Simulation summary

formula, symmetry, case, method, remark, surface energy per unit area [J/m^2]
WOs₃ (0001) surface, P6₃/mmc, -, r2SCAN meta-GGA, -, 2.90
MnCoAl (021) surface, Cmcm, -, r2SCAN meta-GGA, -, 2.10
Cu2HgSiTe2S2, C2, (001) surface, r2SCAN meta-GGA, -, 0.33
Tl₄SnS₄ (301) surface, P2/m, -, r2SCAN+rVV10, -, 0.25
GeSeS₂ (011̄2) surface, R3̄, -, r2SCAN meta-GGA, -, 0.27
TiNiSn (101̄2) surface, P6₃mc, nonmagnetic calculation, r2SCAN meta-GGA, may be polar, 1.96
LiMnAs, P4/nmm, (101) surface, r2SCAN meta-GGA, -, 0.60
Al₆MoO₁₂ (112̄3) surface, R3̄, -, r2SCAN meta-GGA, -, 1.77
Mo₃Co₄ZnGe₄ (103) surface, I4̄2m, nonmagnetic calculation, r2SCAN+rVV10, -, 2.71
SrCaFeNbO₆ (001) surface, C2/c, -, r2SCAN meta-GGA, -, 1.18
Ti₈C (111) surface, Fm3̄m, -, r2SCAN meta-GGA, -, 1.96
CaHgPoTe, Pmmm, (102) surface, r2SCAN+rVV10, -, 0.46
Mn₂FeOs (101) surface, P4/mmm, -, r2SCAN meta-GGA, -, 2.45
CaSn₂O₄ (121) surface, Imma, -, r2SCAN meta-GGA, -, 0.73
InSe, I41/a, (301) surface, r2SCAN+rVV10, -, 0.25
Tl₃In₂O₅(OH)₅ (105̄) surface, Pm, -, r2SCAN+rVV10, -, 0.93